a-InGaZnO4 (cooling rate 270 K/ps), In atom (bonded to 6 O; 3.25 Å from the defect) at an O vacancy (charge 0; the missing O was bonded to 1 In and 2 Zn; nearest metals Zn at 1.4 Å, In at 1.7 Å, Zn at 1.8 Å, In at 3.2 Å and Zn at 3.5 Å) / DFT-r2SCAN (remark: not checked against measurements; a learned potential made the glass; the structure isn't a minimum in HSE06; with the core hole its sign may differ) / initial-state ΔBE(In 1s) vs. the In mean in the defect-free film 0.34 eV / initial-state In 1s core-level binding energy shift relative to the same atom in the defect-free structure -0.20 eV